First-principles data

r2SCAN gives a (10-17)-oriented surface of rhombohedral Sc5AsSe4 (#166) a surface energy of 0.7 J/m^2.
r2SCAN gives orthorhombic Al2SrSiO3N2 (#19) a theoretical E_gap of 3.6 eV.
When Ag2GeS3 (Cmc21) is measured, the density is 4.82 g/cm³ (orthorhombic, experimental). r2SCAN gives orthorhombic Ag2GeS3 (#36) a density of 4.75 g/cm³, an energy relative to the most stable decomposition products of 5 meV/atom and an atomization energy per atom of 3.36 eV atom⁻¹.
r2SCAN+D3 predicts that a (101)-oriented surface of chalcopyrite AlLiTe2 (remark: from the mean of two faces 0.8 eV apart; about 0.3 eV more on a face of like energy) has an ionization energy (IE) calculated with a semilocal XC functional of 5.61 eV and a depth of the conduction band minimum below the vacuum level in semilocal DFT of 2.89 eV.
r2SCAN predicts that a (011)-oriented surface of orthorhombic CuBa2S3 (#62) has a surface energy of 0.5 J/m^2.
In the lab, Ti2La2O7 (P21) shows a density of 5.6 g/cm³. r2SCAN gives monoclinic Ti2La2O7 a density of 5.76 g/cm³, an energy relative to the most stable decomposition products of -27 meV/atom and an atomization energy per atom of 7.01 eV atom⁻¹.
r2SCAN predicts that a (01-15)-oriented surface of rhombohedral ZrHfPb2O6 (#146) has a surface energy of 1.1 J/m^2.
r2SCAN predicts that an interstitial Br atom in low-pressure Mg3BN3 has a relaxation volume of one Br interstitial of 26.6 Å³ and a M_tot(host cell + one Br atom) − M_tot(host cell) of 1 Bohr magnetons.